Simulation summary

With r2SCAN+rVV10, we obtain for In2NpCl6 (space group P42/mnm) a mn* parallel to the (001) plane of 23 mₑ and a conduction-band effective mass along c of 23 mₑ.

Calculations on KAgHfF₆ (space group P312) with DFT-r2SCAN yield a mn* parallel to the (001) plane of 0.67 mₑ and a conduction-band effective mass along c of 0.82 mₑ.

Calculations on RbYCuCl₅ (space group C2/c) with r2SCAN+rVV10 yield an electron effective mass along a direction 6° from [001] of 0.62 mₑ, an electron m* (∥ b) of 1.7 mₑ and an effective mass of electrons at an angle of 6° to the normal of the (100) plane of 1.8 mₑ.

Calculations on La₃AuSiS₇ (space group P6₃) with DFT-r2SCAN yield a mn* parallel to the (001) plane of 1.6 mₑ and a conduction-band effective mass along c of 0.78 mₑ.

With DFT-r2SCAN, we obtain for CsRb₂K₂ReO₆ (space group C2/m) an effective electron mass at 8° to the [10−1] direction of 1.0 mₑ, an effective electron mass at 8° to the [101] direction of 1.2 mₑ and an electron m* (∥ b) of 2.4 mₑ.

Calculations on C₁₂H₁₇ClN₄O (space group P-1) with r2SCAN+rVV10 yield an effective electron mass at 9° to the [110] direction of 12 mₑ and an effective electron mass at 13° to the [1−11] direction of 42 mₑ.

Calculations on AgPbF₆ (space group P-1) with DFT-r2SCAN yield an effective electron mass at 17° to the [01−1] direction of 15 mₑ and an effective electron mass at 20° to the [011] direction of 27 mₑ.

Calculations on C₁₁H₁₅BO₃ (space group P-1) with r2SCAN+rVV10 yield an effective mass of electrons at an angle of 14° to the normal of the (100) plane of 18 mₑ and an effective electron mass at 14° to the [11−1] direction of 30 mₑ.

With r2SCAN+rVV10, we obtain for AlCl3 (space group C2/m) an effective electron mass at 16° to the [101] direction of 0.88 mₑ, an effective electron mass at 14° to the [10−1] direction of 1.1 mₑ and an electron m* (∥ b) of 1.3 mₑ.

With DFT-r2SCAN, we obtain for Bi₂SF₄ (space group P4₂/mnm) a mn* parallel to the (001) plane of 0.17 mₑ and a conduction-band effective mass along c of 0.29 mₑ.

With r2SCAN+rVV10, we obtain for K2SnBr6 (space group P21/c) an electron m* (∥ b) of 0.61 mₑ, an electron effective mass me* at 8° from the (001) normal of 0.62 mₑ and an electron m* at 8° relative to the a axis of 0.76 mₑ.

Calculations on C14H13ClO4 (space group P-1) with r2SCAN+rVV10 yield an effective mass of electrons at an angle of 14° to the crystallographic b axis of 11 mₑ and an effective electron mass at 8° to the [10−1] direction of 43 mₑ.

Calculations on C8H18Cl2Cu2S2 (space group P21/c) with r2SCAN+rVV10 yield an effective electron mass at 20° to the [101] direction of 2.6 mₑ, an electron m* (∥ b) of 4.2 mₑ and an effective electron mass at 4° to the [10−1] direction of 7.4 mₑ.

Calculations on C₁₀H₇F₃N₂O₂ (space group P2₁) with r2SCAN+rVV10 yield an electron m* (∥ b) of 12 mₑ.

Calculations on freieslebenite (AgPbSbS₃) with DFT-r2SCAN yield an electron m* at 18° relative to the a axis of 0.48 mₑ, an electron m* (∥ b) of 0.55 mₑ and an electron effective mass me* at 18° from the (001) normal of 1.7 mₑ.

Calculations on Cs₅AsP₄S₁₂ (space group P4₂/m) with r2SCAN+rVV10 yield a mn* parallel to the (001) plane of 12 mₑ and a conduction-band effective mass along c of 1.9 mₑ.

Calculations on Rb3Dy3ZrS8 (space group R-3m) with r2SCAN+rVV10 yield a mn* parallel to the (001) plane of 0.61 mₑ and a conduction-band effective mass along c of 1.4 mₑ.

With r2SCAN+rVV10, we obtain for AsOF (space group P2₁) an electron m* (∥ a) of 0.90 mₑ, an electron m* (∥ b) of 1.2 mₑ and an effective electron mass along c* of 5.0 mₑ.

Calculations on C16H10N4O2 (space group P-1) with r2SCAN+rVV10 yield an electron effective mass m* along a direction tilted 19° from the reciprocal axis b* of 4.2 mₑ, an electron m* at 17° relative to the a axis of 13 mₑ and an electron effective mass me* at 6° from the (001) normal of 17 mₑ.

With DFT-r2SCAN, we obtain for AuAsOSe (space group P2₁) an electron m* at 4° relative to the a axis of 0.58 mₑ, an electron m* (∥ b) of 0.94 mₑ and an electron effective mass me* at 4° from the (001) normal of 6.0 mₑ.

Calculations on NbBr3 (space group P-1) with r2SCAN+rVV10 yield an effective electron mass at 13° to the [110] direction of 2.5 mₑ, an effective electron mass at 19° to the [1−10] direction of 7.7 mₑ and an electron effective mass me* at 15° from the (001) normal of 17 mₑ.

Calculations on ZnSbF₅ (space group Cc) with DFT-r2SCAN yield an electron m* (∥ b) of 0.54 mₑ, an effective mass of electrons at an angle of 12° to the normal of the (100) plane of 0.95 mₑ and an electron effective mass along a direction 12° from [001] of 1.4 mₑ.

Calculations on CaSnS3 (space group R-3) with DFT-r2SCAN yield a mn* parallel to the (001) plane of 1.2 mₑ and a conduction-band effective mass along c of 1.1 mₑ.

With DFT-r2SCAN, we obtain for Na2CaGe (space group Pmmn) an electron m* (∥ a) of 0.080 mₑ, an electron m* (∥ b) of 0.093 mₑ and a conduction-band effective mass along c of 0.48 mₑ.

Calculations on Ba₃Sr₄(BO₃)₃F₅ (space group P6₃mc) with DFT-r2SCAN yield a mn* parallel to the (001) plane of 2.2 mₑ and a conduction-band effective mass along c of 1.4 mₑ.

With r2SCAN+rVV10, we obtain for PoCl₃F (space group C2/m) an electron m* (∥ b) of 0.55 mₑ, an electron m* at 17° relative to the a axis of 1.9 mₑ and an electron effective mass me* at 17° from the (001) normal of 6.0 mₑ.

Calculations on ZnScCrS₄ (space group Imma) with DFT-r2SCAN yield an electron m* (∥ b) of 0.38 mₑ, an electron m* (∥ a) of 0.48 mₑ and a conduction-band effective mass along c of 0.85 mₑ.

Calculations on Na2Bi(CO3)(PO4) (space group P21/m) with DFT-r2SCAN yield an electron m* (∥ a) of 0.40 mₑ and an electron m* (∥ b) of 1.8 mₑ.

With r2SCAN+rVV10, we obtain for Na₃BiPu₂Te₆ (space group C2/m) an electron m* (∥ b) of 16 mₑ and an electron m* at 2° relative to the a axis of 22 mₑ.

Calculations on SrErInCl₆ (space group P-31c) with r2SCAN+rVV10 yield a mn* parallel to the (001) plane of 2.6 mₑ and a conduction-band effective mass along c of 0.97 mₑ.

With DFT-r2SCAN, we obtain for K₃ScNp₂O₉ (space group P-3m1) a mn* parallel to the (001) plane of 3.6 mₑ and a conduction-band effective mass along c of 12 mₑ.

With DFT-r2SCAN, we obtain for Ti₂(PO₄)₂(SO₄) (space group Cc) an effective electron mass at 15° to the [10−1] direction of 7.8 mₑ, an electron m* (∥ b) of 11 mₑ and an effective electron mass at 18° to the [101] direction of 13 mₑ.